Simulation summary

formula  case  theory  remark  result
reaction O2* → 2 O* on Ru(0001) precovered with 1.3 dmbd per nm²  1.59 nm² cell, dmbd: 2,3-dimethylbutadiene  harmonic transition-state theory on rev-vdW-DF2  this method missed its lab check on clean surfaces' barriers; any barrier to entering the layer is left out  log10 of the reactive sticking coefficient at 300 °C, neglecting site blocking by the layer 0.0
dissociation of adsorbed SiH3OC(CH3)(CHC(CH3)(O)) into acac* and SiH3* on Rh(111)  acac: acetylacetonate  harmonic transition-state theory on RPBE//rev-vdW-DF2  the barrier may be far too high, as the path may not begin at the reactant's lowest pose; it probably has a faster way to split; no saddle was found on the path; a reactant or product has no intact minimum; further bonds break past the saddle  log10 of the reaction probability per gas-surface collision at 300 °C -8.4